First-principles data

We ran optB88-vdW on the (001) surface of Pd2Ge3 in Pnma (12.6 Å film) (remark: doubtful: it includes the strain energy of another functional's geometry) and found that its surface energy is 1.2 J/m2.
We ran DFT-HSE06 on ordered Hf0.5Zr0.5Sb0.5As0.5(11-20) in P-3m1, No. 164 (film thickness 5.8 Å) (remark: doubtful: it includes the strain energy of another functional's geometry) and found that its surface energy is 1.5 J/m2.
When MgRuNiGa(110) in F-43m, No. 216 (film thickness 6.3 Å) is calculated with r2SCAN+rVV10, the surface energy is 2.0 J/m2.
When ScPd4As2(001) in P4_2/mnm, No. 136 (film thickness 6.0 Å) is calculated with DFT-r2SCAN, the surface energy is 1.2 J/m2.
When Nb3Rh7(100) in C2/m, No. 12 (film thickness 13.7 Å) is calculated with DFT (LDA) (remark: doubtful: it includes the strain energy of another functional's geometry), the surface energy is 2.8 J/m2.
When YNi4GaAl2(10-10) in R-3m, No. 166 (film thickness 5.8 Å) is calculated with MACE-MPA-0 (machine-learned potential), the surface energy is 1.6 J/m2.
When Sc3BiTe2(001) in I4/mmm, No. 139 (film thickness 8.8 Å) is calculated with DFT-PBEsol, the surface energy is 0.5 J/m2.
When the (10-10) surface of LaRu2NiGa4 in R-3m (6.0 Å film) is calculated with DFT-PBEsol, the surface energy is 1.8 J/m2.
When TaSi2C3(110) in Cmc2_1, No. 36 (film thickness 9.8 Å) is calculated with DFT-r2SCAN, the surface energy is 2.5 J/m2.
When PtZn3(100) in Pmmn, No. 59 (film thickness 8.7 Å) is calculated with DFT-HSE06 (remark: doubtful: it includes the strain energy of another functional's geometry), the surface energy is 1.0 J/m2.
When Cs2MnF2Cl4(100) in I4/mmm, No. 139 (film thickness 13.8 Å) is calculated with DFT-PBEsol, the surface energy is 0.1 J/m2.
We ran SevenNet-0 (machine-learned potential) on Au3Ag5(100) in I-4m2, No. 119 (film thickness 8.1 Å) and found that its surface energy is 0.9 J/m2.
When Zr2TiAu(110) in P4/mmm, No. 123 (film thickness 8.8 Å) is calculated with PET-OMAD-S (machine-learned potential), the surface energy is 1.5 J/m2.
When the (001) surface of Cs4CaF5 in I4/m (9.0 Å film) is calculated with SevenNet-l3i5 (machine-learned potential), the surface energy is 0.1 J/m2.
We ran DFT-HSE06 on Ba6IrPt(11-20) in R-3, No. 148 (film thickness 11.4 Å) (remark: doubtful: it includes the strain energy of another functional's geometry) and found that its surface energy is 0.4 J/m2.
We ran PET-OMAD-S (machine-learned potential) on ScHf2N3(11-20) in P-3m1, No. 164 (film thickness 9.5 Å) and found that its surface energy is 2.9 J/m2.